First-principles data

Compound  Functional  Bulk elastic modulus [GPa]
LiNbO3-type ZnSnO3  SevenNet-l3i5+D3(BJ) (machine-learned potential)  171